{"formula": "PtNi2CuO5", "sg": "P2/m", "xc": "r²SCAN+U", "mass density [g cm⁻³]": 7.84, "ΔE vs. competing phases [meV per atom]": 60}
{"formula": "CuSnO3", "sg": "P-1", "case": "start: HSE06", "xc": "G0W0@HSE06", "QP energy gap E_g from HSE06-based G0W0 [eV]": 3.98, "minimum direct quasiparticle gap within a single spin channel (G_0W_0, HSE06 starting point) [eV]": 4.09, "spin splitting of the conduction band edge (HSE06+G0W0) [eV]": 0.00, "energy separation between spin-up and spin-down valence band maxima from one-shot GW on HSE06 [eV]": 0.00}